Simulation summary

the gas-phase ligand-exchange reaction TaH3I2 + SiH4 → TaH4I + SiH3I was studied in ωB97X-D3(BJ), where its Ta-H distance (new bond in the first product) equals 1.75 Å, its Ta-H Mayer bond order (new bond in the first product) equals 0.97, its Hirshfeld charge on the Ta in the first product equals 0.52 e, its Si-I distance (new bond in the second product) equals 2.42 Å, its Si-I Mayer bond order (new bond in the second product) equals 1.14 and its Hirshfeld charge on the Si in the second product equals 0.28 e.